Relaxed structures from a DFT study of O on C's site at the Frank partial of interstitial type in C (Fd-3m)

They can include metastable forms and reference structures, such as a clean host or a free molecule. Learned potentials proposed many of the starting structures, and made any amorphous part.

The defect in the dipole's cell (C623O, charge -1, net moment 1 μB), relaxed in r2SCAN:
624
Lattice="13.1884 -13.3421 0.0001 13.2961 13.3421 0.0001 0 0 10.0687" pbc="T T T"
C 16.673 -8.155 0.004
C 16.701 -6.63 0.029
C 12.279 -6.466 0.006
C 9.331 -6.061 0.001
C 13.753 -5.969 0.02
C 9.314 -4.499 0.025
C 13.761 -4.434 0.045
C 10.79 -3.914 0.042
C 18.42 2.22 0.007
C 15.325 3.931 0.034
C 12.341 4.425 0.044
C 16.799 4.534 0.014
C 12.349 5.966 0.02
C 13.825 6.471 0.004
C 9.406 6.627 0.031
C 9.432 8.155 0.009
C 18.184 -6.257 0.052
C 18.209 -4.696 0.068
C 19.683 -4.328 0.076
C 15.248 -3.976 0.06
C 19.739 -2.752 0.098
C 15.257 -2.431 0.084
C 10.782 -2.345 0.074
C 16.727 -1.984 0.102
C 7.781 -1.939 0.081
C 12.288 -1.819 0.079
C 16.685 -0.428 0.097
C 12.303 -0.251 0.104
C 13.806 0.254 0.096
C 13.828 1.824 0.074
C 9.321 1.923 0.123
C 10.824 2.39 0.092
C 15.344 2.354 0.06
C 6.37 2.742 0.091
C 10.845 3.955 0.063
C 6.424 4.321 0.071
C 7.899 4.689 0.068
C 7.924 6.251 0.053
O 18.024 -0.16 0.163
C 9.328 0.307 0.187
C 7.852 -0.163 0.292
C 5.329 -0.899 1.008
C 3.874 -0.72 1.074
C 22.234 -0.707 1.112
C 3.864 0.715 1.096
C 22.204 0.731 1.094
C 20.73 0.906 1.051
C 2.529 1.26 1.146
C 12.99 -12.576 1.163
C 15.846 -10.584 1.207
C 11.58 -10.528 1.196
C 13.003 -10.008 1.208
C 8.634 -8.689 1.22
C 13.011 -8.494 1.235
C 10.089 -8.066 1.233
C 14.473 -8.014 1.249
C 7.138 -6.292 1.24
C 7.117 -4.741 1.244
C 4.119 -3.131 1.19
C 21.951 -3.115 1.236
C 23.444 -2.752 1.213
C 5.548 -2.385 1.181
C 23.57 -1.251 1.151
C 24.903 1.278 1.16
C 20.543 2.41 1.186
C 4.155 3.115 1.225
C 21.976 3.149 1.196
C 19.003 4.785 1.241
C 18.976 6.33 1.241
C 11.632 8.018 1.25
C 16.015 8.084 1.229
C 13.092 8.502 1.234
C 17.472 8.715 1.217
C 13.096 10.017 1.207
C 14.517 10.541 1.191
C 14.486 12.076 1.154
C 13.104 12.586 1.163
C 17.394 -8.728 1.26
C 18.912 -6.855 1.312
C 10.072 -6.533 1.256
C 14.49 -6.494 1.274
C 15.977 -6.062 1.292
C 11.54 -5.965 1.27
C 20.413 -4.943 1.314
C 15.998 -4.514 1.316
C 11.535 -4.418 1.296
C 17.493 -4.094 1.336
C 8.566 -4.03 1.288
C 13.026 -3.901 1.309
C 8.535 -2.415 1.329
C 13.034 -2.344 1.334
C 14.539 -1.856 1.345
C 10.035 -1.83 1.343
C 11.569 1.848 1.35
C 16.118 1.836 1.302
C 13.081 2.346 1.329
C 17.629 2.466 1.271
C 13.085 3.902 1.305
C 8.621 4.092 1.336
C 17.543 4.07 1.287
C 14.578 4.427 1.288
C 10.111 4.51 1.317
C 5.697 4.934 1.309
C 14.568 5.975 1.266
C 10.132 6.06 1.293
C 11.616 6.495 1.274
C 16.036 6.556 1.251
C 7.198 6.848 1.313
C 8.714 8.725 1.267
C 17.526 -2.499 1.374
C 14.559 -0.277 1.358
C 10.063 -0.233 1.407
C 16.071 0.219 1.362
C 11.561 0.275 1.373
C 7.086 2.095 1.42
C 8.585 2.5 1.373
C 19.054 -2.103 1.46
C 7.12 0.437 1.664
C 19.183 -0.616 1.949
C 5.73 -0.065 2.157
C 20.441 0.032 2.258
C 4.633 1.049 2.344
C 13.666 -12.064 2.425
C 3.353 -2.725 2.435
C 3.247 -1.239 2.364
C 21.521 -1.05 2.383
C 1.856 -0.751 2.4
C 24.249 -0.748 2.416
C 1.849 0.757 2.408
C 24.239 0.762 2.408
C 22.848 1.251 2.38
C 22.746 2.74 2.442
C 12.431 12.074 2.426
C 13.708 -10.526 2.461
C 10.861 -10.033 2.46
C 15.152 -10.047 2.472
C 10.835 -8.528 2.486
C 15.191 -8.548 2.502
C 16.674 -8.155 2.521
C 12.284 -7.988 2.499
C 7.869 -6.734 2.499
C 16.703 -6.629 2.546
C 12.283 -6.462 2.524
C 9.329 -6.068 2.518
C 13.76 -5.962 2.538
C 9.312 -4.503 2.542
C 6.38 -4.312 2.49
C 6.321 -2.756 2.477
C 21.257 -2.524 2.499
C 4.862 2.519 2.477
C 19.787 2.778 2.476
C 15.329 3.927 2.548
C 19.733 4.342 2.49
C 16.8 4.536 2.536
C 21.188 5.07 2.487
C 12.349 5.966 2.537
C 16.778 6.096 2.516
C 13.825 6.471 2.52
C 9.407 6.626 2.549
C 18.241 6.764 2.498
C 13.82 7.997 2.497
C 9.434 8.154 2.527
C 18.216 8.298 2.484
C 15.268 8.544 2.482
C 10.915 8.552 2.505
C 15.238 10.047 2.455
C 10.951 10.052 2.477
C 12.392 10.535 2.462
C 18.185 -6.257 2.569
C 18.214 -4.696 2.587
C 13.771 -4.422 2.563
C 19.696 -4.341 2.6
C 15.267 -3.955 2.579
C 10.79 -3.915 2.56
C 19.755 -2.783 2.631
C 15.291 -2.39 2.604
C 10.782 -2.345 2.591
C 7.78 -1.94 2.598
C 16.797 -1.924 2.631
C 12.29 -1.818 2.597
C 12.308 -0.251 2.619
C 13.819 0.254 2.612
C 13.835 1.822 2.586
C 9.321 1.923 2.64
C 18.351 1.976 2.558
C 15.354 2.348 2.567
C 10.825 2.39 2.608
C 6.37 2.742 2.608
C 10.845 3.955 2.579
C 6.424 4.321 2.588
C 12.341 4.425 2.56
C 7.9 4.688 2.586
C 7.925 6.25 2.57
C 16.812 -0.313 2.664
C 9.328 0.307 2.704
C 7.852 -0.163 2.809
C 18.29 0.153 2.785
C 5.328 -0.899 3.525
C 3.873 -0.719 3.591
C 22.263 -0.71 3.646
C 3.863 0.715 3.613
C 22.243 0.73 3.624
C 20.794 0.899 3.562
C 12.991 -12.576 3.682
C 15.846 -10.584 3.724
C 11.582 -10.528 3.713
C 13.004 -10.008 3.725
C 8.635 -8.696 3.738
C 4.118 -3.13 3.707
C 23.451 -2.755 3.735
C 5.548 -2.385 3.699
C 23.587 -1.255 3.684
C 2.528 1.26 3.664
C 24.906 1.278 3.68
C 20.559 2.397 3.702
C 4.155 3.115 3.742
C 21.984 3.145 3.714
C 16.014 8.086 3.747
C 17.471 8.716 3.734
C 13.096 10.017 3.725
C 14.517 10.541 3.709
C 14.487 12.076 3.673
C 13.105 12.586 3.682
C 17.394 -8.728 3.777
C 13.012 -8.493 3.752
C 10.09 -8.067 3.75
C 14.473 -8.013 3.765
C 18.913 -6.856 3.829
C 10.072 -6.535 3.772
C 14.492 -6.492 3.791
C 7.135 -6.298 3.757
C 15.977 -6.06 3.808
C 11.542 -5.964 3.787
C 20.415 -4.947 3.834
C 7.115 -4.743 3.76
C 16.001 -4.51 3.832
C 11.537 -4.417 3.812
C 8.566 -4.032 3.804
C 13.03 -3.896 3.825
C 21.957 -3.116 3.756
C 8.534 -2.415 3.845
C 13.039 -2.34 3.85
C 16.092 1.84 3.84
C 13.083 2.346 3.845
C 17.588 2.431 3.821
C 13.085 3.902 3.821
C 17.547 4.057 3.794
C 14.577 4.425 3.804
C 10.111 4.509 3.834
C 18.996 4.769 3.757
C 5.697 4.934 3.826
C 14.567 5.975 3.782
C 10.132 6.06 3.81
C 18.974 6.324 3.755
C 11.616 6.495 3.792
C 16.035 6.557 3.768
C 7.199 6.846 3.833
C 11.632 8.018 3.767
C 13.092 8.502 3.751
C 8.717 8.724 3.787
C 17.491 -4.095 3.852
C 17.529 -2.502 3.89
C 10.035 -1.83 3.86
C 14.55 -1.844 3.862
C 14.564 -0.27 3.878
C 10.063 -0.233 3.923
C 16.069 0.24 3.897
C 11.563 0.275 3.889
C 11.57 1.848 3.865
C 7.086 2.095 3.937
C 8.585 2.5 3.89
C 8.621 4.092 3.853
C 19.027 -2.109 3.959
C 18.992 -0.423 4.223
C 7.12 0.437 4.181
C 5.73 -0.064 4.674
C 20.378 0.072 4.709
C 13.666 -12.064 4.944
C 3.246 -1.239 4.882
C 21.474 -1.044 4.885
C 1.856 -0.751 4.919
C 24.255 -0.749 4.941
C 1.849 0.757 4.926
C 24.244 0.762 4.933
C 4.633 1.049 4.861
C 22.857 1.252 4.905
C 12.434 12.073 4.95
C 13.708 -10.526 4.979
C 10.862 -10.032 4.978
C 15.152 -10.047 4.989
C 10.836 -8.528 5.003
C 15.191 -8.548 5.019
C 16.674 -8.155 5.038
C 12.284 -7.987 5.016
C 7.868 -6.736 5.015
C 12.283 -6.462 5.04
C 9.329 -6.069 5.035
C 6.38 -4.313 5.006
C 6.321 -2.756 4.993
C 3.353 -2.724 4.952
C 21.244 -2.518 5.009
C 4.862 2.519 4.994
C 22.749 2.741 4.962
C 19.787 2.774 4.995
C 19.73 4.337 5.005
C 16.801 4.525 5.049
C 21.188 5.068 5.003
C 16.779 6.092 5.028
C 13.824 6.471 5.037
C 18.241 6.761 5.012
C 13.82 7.998 5.014
C 9.434 8.154 5.045
C 18.216 8.296 4.999
C 15.267 8.546 4.999
C 10.915 8.551 5.024
C 15.238 10.048 4.972
C 10.952 10.051 4.997
C 12.393 10.534 4.982
C 16.702 -6.629 5.063
C 18.185 -6.257 5.086
C 13.76 -5.961 5.054
C 18.21 -4.694 5.103
C 9.312 -4.503 5.059
C 13.771 -4.421 5.079
C 19.687 -4.33 5.113
C 15.267 -3.954 5.095
C 10.791 -3.915 5.076
C 19.737 -2.749 5.141
C 15.289 -2.387 5.121
C 10.782 -2.345 5.107
C 7.78 -1.94 5.114
C 12.291 -1.817 5.112
C 12.306 -0.25 5.135
C 13.813 0.257 5.13
C 13.827 1.825 5.107
C 18.33 1.968 5.106
C 10.825 2.39 5.125
C 15.336 2.355 5.095
C 6.37 2.742 5.125
C 15.323 3.928 5.068
C 10.845 3.955 5.096
C 6.424 4.321 5.106
C 12.341 4.425 5.077
C 7.9 4.688 5.104
C 12.348 5.966 5.054
C 7.925 6.249 5.088
C 9.407 6.626 5.067
C 16.79 -1.922 5.152
C 16.783 -0.3 5.209
C 9.328 0.307 5.22
C 9.321 1.923 5.157
C 7.851 -0.163 5.325
C 18.253 0.173 5.344
C 5.329 -0.898 6.042
C 3.874 -0.719 6.109
C 3.864 0.715 6.131
C 22.219 0.731 6.133
C 20.766 0.911 6.071
C 12.99 -12.576 6.203
C 15.846 -10.584 6.241
C 11.582 -10.528 6.232
C 13.004 -10.008 6.243
C 4.118 -3.13 6.223
C 5.548 -2.385 6.215
C 23.567 -1.252 6.196
C 22.231 -0.706 6.155
C 2.528 1.26 6.182
C 24.904 1.278 6.202
C 20.554 2.405 6.224
C 21.983 3.148 6.231
C 17.471 8.717 6.249
C 13.096 10.017 6.244
C 14.517 10.541 6.227
C 14.486 12.076 6.192
C 13.104 12.586 6.203
C 8.634 -8.694 6.255
C 17.393 -8.728 6.294
C 13.012 -8.494 6.269
C 10.09 -8.066 6.267
C 14.473 -8.014 6.282
C 18.912 -6.856 6.346
C 10.072 -6.535 6.289
C 14.491 -6.493 6.308
C 7.135 -6.297 6.273
C 15.975 -6.061 6.324
C 11.541 -5.964 6.303
C 20.41 -4.941 6.348
C 7.116 -4.743 6.276
C 15.997 -4.512 6.348
C 11.536 -4.417 6.329
C 8.566 -4.032 6.321
C 13.028 -3.897 6.341
C 21.947 -3.112 6.271
C 23.443 -2.752 6.251
C 4.155 3.115 6.259
C 13.082 3.903 6.339
C 17.542 4.064 6.312
C 14.574 4.428 6.323
C 18.995 4.771 6.274
C 5.697 4.933 6.343
C 14.566 5.977 6.298
C 10.132 6.06 6.328
C 18.974 6.326 6.271
C 11.616 6.495 6.309
C 16.034 6.561 6.281
C 7.197 6.848 6.348
C 11.632 8.018 6.285
C 16.013 8.087 6.26
C 13.092 8.502 6.269
C 8.712 8.727 6.302
C 17.486 -4.098 6.368
C 17.52 -2.504 6.403
C 8.534 -2.415 6.362
C 13.035 -2.342 6.366
C 10.034 -1.83 6.376
C 14.542 -1.846 6.379
C 14.548 -0.27 6.398
C 10.062 -0.233 6.439
C 16.043 0.24 6.424
C 11.558 0.276 6.405
C 11.567 1.849 6.383
C 16.079 1.845 6.367
C 13.078 2.347 6.364
C 17.577 2.443 6.352
C 8.585 2.5 6.407
C 8.621 4.091 6.37
C 10.111 4.509 6.351
C 19.016 -2.099 6.464
C 7.086 2.095 6.455
C 18.971 -0.425 6.718
C 7.12 0.437 6.698
C 5.731 -0.064 7.191
C 20.351 0.074 7.224
C 3.247 -1.239 7.399
C 21.452 -1.04 7.401
C 1.857 -0.751 7.436
C 1.85 0.757 7.444
C 4.634 1.049 7.378
C 22.833 1.251 7.424
C 13.666 -12.064 7.462
C 13.708 -10.527 7.496
C 10.86 -10.033 7.495
C 15.152 -10.047 7.506
C 10.834 -8.528 7.52
C 15.19 -8.549 7.536
C 12.283 -7.988 7.532
C 7.869 -6.732 7.532
C 6.38 -4.311 7.522
C 6.321 -2.756 7.51
C 3.354 -2.725 7.47
C 21.235 -2.517 7.525
C 24.238 -0.747 7.457
C 24.229 0.762 7.451
C 4.862 2.519 7.512
C 22.743 2.742 7.481
C 19.786 2.786 7.515
C 19.732 4.347 7.522
C 21.188 5.073 7.519
C 16.774 6.102 7.539
C 18.24 6.766 7.527
C 13.82 7.997 7.531
C 18.216 8.299 7.515
C 15.268 8.544 7.516
C 10.913 8.553 7.54
C 15.238 10.047 7.49
C 10.947 10.054 7.513
C 12.39 10.535 7.498
C 12.425 12.074 7.466
C 16.673 -8.156 7.555
C 16.7 -6.631 7.579
C 12.281 -6.463 7.557
C 18.183 -6.259 7.602
C 9.329 -6.068 7.551
C 13.757 -5.964 7.571
C 18.206 -4.699 7.618
C 9.312 -4.502 7.575
C 13.767 -4.425 7.595
C 19.682 -4.33 7.625
C 15.261 -3.959 7.61
C 10.789 -3.916 7.593
C 15.279 -2.395 7.636
C 10.781 -2.346 7.624
C 7.78 -1.939 7.632
C 12.286 -1.819 7.629
C 13.798 0.254 7.647
C 13.824 1.825 7.627
C 18.323 1.991 7.626
C 10.824 2.39 7.643
C 15.339 2.358 7.62
C 6.37 2.742 7.642
C 15.321 3.935 7.585
C 10.844 3.955 7.614
C 6.423 4.321 7.623
C 12.34 4.425 7.595
C 16.793 4.551 7.559
C 7.899 4.689 7.62
C 12.348 5.966 7.571
C 7.924 6.251 7.605
C 13.824 6.472 7.555
C 9.405 6.627 7.583
C 9.431 8.155 7.561
C 19.727 -2.753 7.651
C 16.778 -1.933 7.663
C 12.299 -0.25 7.652
C 16.76 -0.306 7.716
C 9.328 0.307 7.738
C 9.321 1.923 7.674
C 7.852 -0.163 7.842
C 18.225 0.174 7.852
C 5.329 -0.899 8.559
C 3.874 -0.72 8.626
C 3.864 0.715 8.648
C 20.724 0.919 8.613
C 12.988 -12.576 8.717
C 11.579 -10.529 8.748
C 4.119 -3.131 8.741
C 5.548 -2.385 8.733
C 23.552 -1.248 8.714
C 22.206 -0.703 8.677
C 22.189 0.732 8.657
C 2.529 1.26 8.698
C 24.899 1.278 8.716
C 20.551 2.425 8.746
C 21.979 3.154 8.747
C 14.517 10.54 8.743
C 14.486 12.076 8.707
C 13.103 12.586 8.717
C 15.846 -10.584 8.759
C 13.002 -10.009 8.76
C 8.636 -8.686 8.772
C 17.393 -8.728 8.812
C 13.01 -8.495 8.786
C 10.089 -8.064 8.783
C 14.471 -8.016 8.799
C 10.072 -6.533 8.806
C 14.488 -6.496 8.825
C 7.138 -6.291 8.79
C 15.972 -6.066 8.841
C 11.54 -5.965 8.821
C 7.117 -4.74 8.793
C 11.535 -4.418 8.846
C 8.566 -4.03 8.838
C 21.945 -3.111 8.787
C 23.438 -2.75 8.766
C 4.155 3.115 8.776
C 17.53 4.088 8.806
C 14.575 4.429 8.841
C 19.001 4.79 8.789
C 14.567 5.977 8.817
C 10.132 6.06 8.844
C 18.975 6.333 8.786
C 11.616 6.495 8.826
C 16.035 6.558 8.801
C 11.631 8.018 8.802
C 16.014 8.085 8.78
C 13.091 8.502 8.786
C 8.71 8.728 8.818
C 17.472 8.716 8.768
C 13.095 10.017 8.759
C 18.911 -6.855 8.863
C 20.409 -4.939 8.864
C 15.991 -4.522 8.865
C 17.48 -4.108 8.882
C 13.023 -3.902 8.859
C 17.505 -2.53 8.914
C 8.535 -2.414 8.879
C 13.029 -2.346 8.882
C 14.529 -1.858 8.893
C 10.034 -1.83 8.894
C 14.531 -0.276 8.907
C 16.011 0.218 8.924
C 11.558 0.276 8.924
C 11.567 1.849 8.901
C 16.095 1.849 8.889
C 13.078 2.347 8.883
C 8.585 2.5 8.924
C 17.608 2.51 8.868
C 13.083 3.903 8.857
C 8.621 4.092 8.887
C 10.11 4.51 8.868
C 5.697 4.934 8.86
C 7.196 6.849 8.864
C 19.009 -2.12 8.966
C 10.062 -0.233 8.958
C 7.086 2.095 8.972
C 18.889 -0.457 9.216
C 7.12 0.437 9.215
C 5.731 -0.065 9.708
C 20.276 0.094 9.778
C 3.247 -1.239 9.915
C 21.431 -1.042 9.926
C 4.634 1.049 9.895
C 22.833 1.253 9.935
C 13.666 -12.064 9.977
C 13.708 -10.526 10.013
C 10.857 -10.034 10.012
C 15.152 -10.047 10.023
C 10.833 -8.529 10.038
C 6.38 -4.312 10.04
C 6.321 -2.756 10.028
C 3.354 -2.725 9.987
C 21.237 -2.52 10.042
C 1.857 -0.751 9.952
C 24.243 -0.747 9.967
C 1.849 0.757 9.96
C 24.229 0.762 9.962
C 4.863 2.519 10.029
C 22.74 2.742 9.995
C 19.774 2.848 10.024
C 19.765 4.386 10.039
C 21.193 5.095 10.036
C 18.242 6.763 10.048
C 13.82 7.997 10.048
C 18.216 8.297 10.034
C 15.269 8.544 10.034
C 15.238 10.046 10.007
C 10.948 10.053 10.028
C 12.39 10.535 10.013
C 12.427 12.074 9.977
C 15.19 -8.549 10.053
C 12.281 -7.99 10.05
C 7.878 -6.721 10.05
C 16.779 6.094 10.064
C 10.913 8.552 10.056
